Computed values

AsH3 adsorbed on the amorphous InGaZnO4 surface carrying 6.9 OH per square nanometre, coverage 0.86 per nm², intact by HSE06-D3//r2SCAN+rVV10 (remark: not checked against measurements; one small patch, and a learned potential made the glass; the surface is metastable, as it has a lower form) => adsorption energy (negative if bound) -0.52 eV
W (110), bare, Mo(CO)6 adsorbed on a full inhibitor layer of ethanol (bound by EtOH → C2H5O* + ½ H2; 6.7 per nm²), 1.48 nm² cell by optB88-vdW//r2SCAN+rVV10 (remark: not checked against measurements; it binds more strongly between the inhibitors) => molecular adsorption energy (negative if bound) -0.54 eV
Mo (110), bare, reaction MoO2Cl2 → MoO2Cl* + Cl* at a full inhibitor layer of methanesulfonic acid (bound by MeSO3H → CH3SO3* + ½ H2; 5.9 per nm²), less one molecule per cell,, 1.54 nm² cell by rev-vdW-DF2//r2SCAN+rVV10 (remark: not checked against measurements; its electronic state is in doubt; the inhibitors move aside, over an unknown barrier; the reference layer relaxed to a lower form) => transition-state energy (relative to the separated reactants) -0.46 eV, activation barrier (from the adsorbed state) 0.68 eV
α-quartz SiO2, P substituting for O, charge +1, spin 1, about C1 symmetry, nucleus: P with 2 Si at 2.21 to 2.23 Å, part of the defect and with the most spin by r2SCAN on HSE06 geometries (remark: the ground state is unsure; the isotropic part lacks core polarization) => isotropic ³¹P hyperfine coupling a 580 MHz, axial ³¹P hyperfine coupling b (A∥ = a + 2b) -143 MHz
the aqueous cleavage of the Si-N bond of Si(OH)3-NH2 (a cluster model of silicon nitride) by F⁻, 1 further explicit water, etchant at 1 mol/L, associative path by ωB97M-V/SMD//B3LYP-D4 (remark: this method missed its lab check; with so few waters the separated reactants lie too high, so the etchant seems too reactive; ωB97M-V's Si-N barriers are far below those from measured etch rates) => gas-phase electronic part of the Gibbs energy barrier at 25 °C 13.2 kJ/mol, continuum solvation part of the Gibbs energy barrier at 25 °C 10.4 kJ/mol, zero-point part of the Gibbs energy barrier at 25 °C -2.9 kJ/mol, thermal enthalpy part of the Gibbs energy barrier at 25 °C -3.6 kJ/mol, entropic (-TΔS) part of the Gibbs energy barrier at 25 °C 7.6 kJ/mol
amorphous Al2O3 surface bearing 7.2 OH groups per nm², tricarbonyl(cycloheptatriene)molybdenum adsorbed on a full inhibitor layer of butylphosphonic acid (bound by BuPO3H2 + OH* → PC4H10O3* + H2O; 5.4 per nm²), less one molecule per cell,, 1.11 nm² cell by rev-vdW-DF2//r2SCAN+rVV10 (remark: not checked against measurements; one patch of a glass that a learned potential made; the reference layer relaxed to a lower form; the slab has a lower form) => molecular adsorption energy (negative if bound) -0.68 eV
β-Si3N4(0001) with 6.0 OH and 6.0 NH per nm², carrying the product of Ru(dmbd)(CO)3 → Ru(dmbd)(CO)2* + CO, reaction Ru(dmbd)(CO)2* + H2 → Ru(dmbd)(CO)2(H2) (which leaves the surface), 1.50 nm² cell, gas at 10 Pa by transition-state theory on ωB97M-V//r2SCAN+rVV10 (remark: not checked against measurements; the saddle may be that of another motion; the slab has a lower form) => Arrhenius activation energy of the reaction from the adsorbed state (250 °C) 0.48 eV, log10 of the rate constant of the reaction from the adsorbed state in s⁻¹ (250 °C) 7.8, log10 of the reverse rate constant in s⁻¹ (250 °C) 7.2, log10 of the reaction probability per collision (250 °C) -4.9
RuCp2 adsorbed on chlorinated monoclinic HfO2(-111), with 2.3 terminal Cl and 6.9 bridging Cl per nm², coverage 0.76 per nm², intact by HSE06-D3//r2SCAN+rVV10 (remark: not checked against measurements) => adsorption energy (negative if bound) -0.59 eV
the gas-phase dissociative ionization e⁻ + ZrF4(NH3) → ZrF3(NH3)⁺ + F + 2 e⁻ by r2SCAN-D4//ωB97X-D3(BJ) (remark: not checked against measurements) => thermochemical threshold energy at 0 K 12.73 eV
pristine (100) facet of TiN, recoil ejection of N from the surface, kick 25° from the outward normal at a random open azimuth to the N atom, which has 5 N-Ti bonds to the surface and is outermost, 0.71 nm² cell at 0 K, one trajectory after a recoil of 11.89 eV by r2SCAN molecular dynamics => force pulling the N back (at 5.01 fs) 2.82 eV/Å, force pulling the N back (at 9.64 fs) 3.58 eV/Å, force pulling the N back (at 14.8 fs) 4.58 eV/Å, force pulling the N back (at 21.84 fs) 3.27 eV/Å, force pulling the N back (at 30.16 fs) 1.91 eV/Å, force pulling the N back (at 41.08 fs) 1.00 eV/Å
amorphous indium gallium zinc oxide with an atomic ratio of In:Ga:Zn = 1:1:2, O atom (of a hydroxyl; neighbours Zn at 1.98 Å (which has 4 O), In at 2.19 Å (5 O), In at 2.53 Å (6 O); H at 0.970 Å; 0.97 Å from the defect) at interstitial H (charge +1; as a hydroxyl; nearest metals Zn at 2.3 Å, In at 2.6 Å, In at 2.8 Å, Ga at 2.8 Å and Zn at 3.3 Å) by LAK ΔSCF on r2SCAN geometries (remark: a learned potential made the glass; without the cell's charged background, about 0.2 eV higher per unit of positive charge) => core-level O 1s binding-energy shift (relative to its element's mean in the defect-free film) 2.07 eV
the gas-phase reaction Nb2F10 → 2 NbF5 by PBE0-D3(BJ) (remark: not checked against measurements) => dissociation enthalpy at 298 K 72.0 kJ/mol, reaction entropy at 298 K and 1 bar 173 J/(mol K)
gaseous SiCl2(NH3)⁺, doublet, cation of: amminedichlorosilicon by ωB97X-D3(BJ) => zero-point energy 1.197 eV, lowest harmonic wavenumber 138 cm-1, highest harmonic wavenumber 3519 cm-1
α-PbO2-type TiO2 with 2 Mg for Ti and 2 O vacancies in 8 formula units, lowest arrangement found, stress-free, space group P1 by HSE06 on r2SCAN+rVV10 geometries (remark: not checked against measurements; the α-PbO2-type cell is probably only metastable; the α-PbO2-type cell is partly reconstructed; the α-PbO2-type cell's phonons weren't tested) => calculated band gap 4.51 eV
bare (111)-oriented iridium surface, Cl atom (bonded to Si, and to Ir of the surface; Cl-Si 2.18 Å, Cl-surface Ir 2.49 Å) of intact adsorbed SiHCl3, coverage 0.98 per nm² by r2SCAN on r2SCAN+rVV10 geometries (remark: partly dissociated, with a bond stretched by over 18%; at best metastable, as a reacted form is lower) => Bader charge of Cl (ground state) -0.61 e, Bader charge of Cl (with the core hole, counting its charge) -0.06 e, adsorbate's gain of Bader electrons with the core hole (which overstates the charge transfer) 0.70
TiO2 in the amorphous state, reaction Ti-O + HF → Ti-F + H-O of one molecule with one Ti-O bond, mean over 3 typical bonds by r2SCAN on r2SCAN+rVV10 geometries (remark: the same calculation in r2SCAN+rVV10 missed its lab check on reaction energies; a learned potential made the glass; the search is unsure in glasses with a metal; many such bonds gave no path; at some sites the attacked bond doesn't fully break) => reaction energy (from the free gas and the empty glass, negative if favourable) 0.14 eV
O vacancy with two H inside, in amorphous InZnO (cation ratio In:Zn = 1:1), 7 sampled sites that can trap electrons, Fermi level at the conduction band minimum by HISS (remark: a learned potential made the glass; not checked against measurements) => share of sites whose stable charge is +2 100 %
C49 TiSi2, r2SCAN structure, axes a < c < b by GGA-PBEsol => mean Fermi velocity 4.82 ×10⁵ m/s
neutral F atom interacting with a neutral Y atom in vacuum, lowest electronic state found, relative to the separate atoms by scalar-relativistic CCSD(T) (remark: not checked against measurements) => interaction energy (1.6 Å apart) -4.840 eV
surface-hydroxylated m-ZrO2(-111) (4.5 OH_br/nm²), surface Zr atom (bonded to 7 O; 1.2 Å below the surface's top heavy atom; one of 3 alike) by HSE06 ΔSCF on r2SCAN+rVV10 geometries (remark: its lab check passed, but had no case like this; its calibration, in a metal, may not carry over; less sure for a transition metal in a compound) => core-level Zr 3d5/2 binding energy (from the vacuum level, calibrated to one measured line) 186.60 eV
reaction CH2N(a) → CH2(a) + N(a) on RhSi(011) in the MnP structure with Si termination (axes b < a < c) by rev-vdW-DF2 (remark: this method missed its lab check) => activation barrier from the adsorbed reactant 1.98 eV
3C-SiC, Se substituting for C, charge +2, no free-carrier scattering, 1e20 defects/cm³ by PBEsol (partly with r2SCAN force constants) + T-matrix and Boltzmann transport (remark: the same calculation in r2SCAN missed its lab check on dopants that give free carriers; the defect's scattering is probably a little low) => mean phonon-defect scattering rate from the force-constant change alone (2 THz) 0.085 ns⁻¹, mean phonon-defect scattering rate from the force-constant change alone (3 THz) 0.50 ns⁻¹, mean phonon-defect scattering rate from the force-constant change alone (4 THz) 1.9 ns⁻¹, mean phonon-defect scattering rate from the force-constant change alone (6 THz) 19 ns⁻¹, mean phonon-defect scattering rate from the force-constant change alone (8 THz) 130 ns⁻¹, mean phonon-defect scattering rate from the force-constant change alone (12 THz) 60 ns⁻¹
transfer of one hydrogen atom from adsorbed Mo(NH3)F5 to the Mo/N-terminated β-Mo2N(001) surface to leave adsorbed Mo(NH2)F5 by harmonic transition-state theory on r2SCAN+rVV10//rev-vdW-DF2 (remark: the same calculation in rev-vdW-DF2 missed its lab check on barriers; may include the slab's own magnetism) => log10 of the backward rate constant in s⁻¹ (300 °C, per site at unit coverages) -1.3
the reaction SiFI2* → SiFI* + I* on Si-terminated tetragonal WSi2(112) by harmonic transition-state theory on rev-vdW-DF2 (remark: this method missed its lab check on barriers; the surface itself rearranges) => log10 of the forward rate constant in s⁻¹ (200 °C) 12.3, log10 of the forward rate constant in s⁻¹ (300 °C) 12.3, log10 of the forward rate constant in s⁻¹ (400 °C) 12.3, log10 of the backward rate constant in s⁻¹ (300 °C, per site at unit coverages) 9.4
gaseous BiPh, name: phenylbismuth by binary-encounter-Bethe (BEB) theory on Hartree-Fock orbitals with an ωB97M-V threshold (remark: not checked against measurements) => peak total electron-impact ionization cross section 17.4 Å², electron energy at the peak of the ionization cross section 65 eV
neutral In atom interacting with a neutral Ba atom in vacuum, lowest electronic state found, relative to the separate atoms by scalar-relativistic ωB97M-V (remark: not checked against measurements) => interaction energy (1.4 Å apart) 64.11 eV, interaction energy (1.5 Å apart) 45.29 eV, interaction energy (1.6 Å apart) 32.16 eV, interaction energy (1.8 Å apart) 16.32 eV, interaction energy (2 Å apart) 8.282 eV, interaction energy (2.2 Å apart) 4.150 eV
CHCCHCCH surface species on a RuAl(100) slab with aluminum termination by optB88-vdW//rev-vdW-DF2 (remark: the same calculation in rev-vdW-DF2 missed its lab check) => formation energy (against CH4(g) and H2(g)) 6.63 eV
rock salt-type Al0.75Sc0.25N:B (2.08% of cations), stress-free, one quasi-random Al35Sc12BN48 cell by r2SCAN+rVV10 => effective coordination number of Al 5.8, mean bond length of Al 2.051 Å, effective coordination number of Sc 5.9, mean bond length of Sc 2.154 Å, effective coordination number of B 3.0, mean bond length of B 1.502 Å
gaseous Pt(cyclo[CH2CH2CHCHCH2CHCHCH])(CH3)2 by ωB97M-V//ωB97X-D3(BJ) => ground-state spin multiplicity 2
Ruddlesden-Popper-type Sr2TiO4 with barium substituting for 2 of the strontium atoms in 4 formula units, lowest arrangement found, stress-free, space group Pmma, the ideal Ruddlesden-Popper cell's axes a ≤ b by DFT-LDA (remark: the same calculation in PBEsol on the r2SCAN+rVV10 structure missed its lab check) => optical permittivity along a 5.21, optical permittivity along b 5.21, optical permittivity along c 4.92
amorphous In-Zn oxide (In:Zn = 1:3), O atom (bonded to 4 Zn; to 1 In and 3 Zn without the defect; 3.57 Å from the defect) at an O vacancy holding two H (charge +2; as one H on metal and a hydroxyl; the missing O was bonded to 1 In and 3 Zn; nearest metals Zn at 1.9 Å, Zn at 1.9 Å, In at 2.4 Å, Zn at 2.5 Å and Zn at 3.0 Å) by HSE06 on r2SCAN geometries (remark: such values missed their lab check; a learned potential made the glass; the sign means little, as η is near 1) => quadrupole coupling C_Q of ¹⁷O -1.59 MHz
HfSiO4 (space group No. 141), missing Si atom, net spin 1 μB at charge -3 and 0 μB at charge -4, in a metastable form at charge -3 by HSE06 hybrid DFT (remark: one charge is never the lowest (negative U); an unsure charge correction) => mass-weighted displacement ΔQ between the charge states (-3/-4) 3.43 amu^½ Å, largest displacement of an atom between the charge states (-3/-4) 0.18 Å